Simulation summary

Crystal & Case & Functional & Remark & Result \\
\hline
pair of neutral F and Cs atoms in vacuum & energetically lowest electronic state obtained & scalar-relativistic r2SCAN & - & highest occupied molecular orbital energy at a separation of 0.5 Å -3.06 eV; highest occupied molecular orbital energy at a separation of 0.6 Å -3.47 eV; highest occupied molecular orbital energy at a separation of 0.7 Å -3.52 eV; highest occupied molecular orbital energy at a separation of 0.8 Å -3.35 eV; highest occupied molecular orbital energy at a separation of 0.9 Å -3.30 eV; highest occupied molecular orbital energy at a separation of 1 Å -3.36 eV \\
the reaction CH2CNC* → CH2C* + CN* on Ru(0001) & - & RPBE//rev-vdW-DF2 & - & activation energy from the adsorbed reactant 0.43 eV \\
H$_{2}$ adsorbed on AlN(0001) with NH$_{2}$ on 3/4 of the top Al atoms and NH$_{3}$ on the remaining 1/4 & molecular adsorption, coverage 1.00 nm⁻² & rev-vdW-DF2//r2SCAN+rVV10 & not checked against measurements; the slab has an unscreened polarization field & adsorption energy (negative if bound) -0.05 eV \\
W on Ga's site near the interface of amorphous Al2O3 on amorphous InGaZnO4 & 2.4 Å into the amorphous InGaZnO4 from interface 1 & HSE06 hybrid DFT & one site in one model; shallow levels aren't counted & stable charge state across the a-InGaZnO$_{4}$ band gap 3 e \\